| formula | space group | case | method | remark | top zone-centre optical mode [cm-1] |
|---|---|---|---|---|---|
| AlGa3P2Sb2 | P3m1, #156 | +1% [11-20] uniaxial strain | PBEsol | without LO-TO splitting | 416 |
| Fe2InY3 | P4/mmm, #123 | - | r²SCAN | doubtful: it relaxed to a cell whose proportions differ from the given one's by over 8%; without LO-TO splitting | 188 |
| AsMg2N3 | Cmc2_1, #36 | - | PBEsol | without LO-TO splitting | 819 |
| Cd2HgMgTe4 | P-42m, #111 | P = 3 GPa | MACE-MPA-0 (machine-learned potential) | without LO-TO splitting | 249 |
| F6LaSc | Fm-3m, #225 | - | PBEsol | without LO-TO splitting | 592 |
| CdZnTe2 | P-4m2 | - | HSE06 | without LO-TO splitting | 182 |
| HfO8Zr3 | I-42m, #121 | - | PBEsol | without LO-TO splitting | 691 |
| As4Au2Ba3Cu2 | P-3m1, #164 | - | HSE06 | without LO-TO splitting | 206 |